When a surface Ir atom (bonded to O and 9 Ir, and to N of the adsorbate; 1.0 Å below the adsorbate-free surface's top heavy atom) beside intact adsorbed NH2 on p(2×2)-O/Ir(111) (0.25 ML, fcc hollow) (coverage 0.98 per nm²) is calculated with r2SCAN ΔSCF on r2SCAN+rVV10 geometries, the iridium 4f7/2 electron binding energy below the Fermi level after calibration against a single experimental peak is 60.96 eV, the Ir 4f7/2 relative binding energy (substrate line set to zero) is 0.15 eV, the Ir 4f7/2 XPS shift due to initial-state effects, measured from the substrate's own peak is 0.07 eV and the final-state contribution to the Ir 4f7/2 core-level shift relative to the substrate peak is 0.08 eV.